DFT results

According to RPBE, a near-interface Si dangling bond with two C and one N back-bonds at nitrided SiO₂ on 4H-SiC(112̄0) (0.6 Å into the 4H-SiC from interface 1, total charge 0, reaction: Si-H + H2O → Si-OH + H2) (remark: one path at one site in one model; not checked against measurements) has an energy of the initial state relative to the neutral passivated site alone and H2O in the gas of 1.16 eV, an energy of the transition state relative to the neutral passivated site alone and H2O in the gas of 2.08 eV and an energy of the final state relative to the neutral passivated site alone and H2O in the gas of 0.70 eV.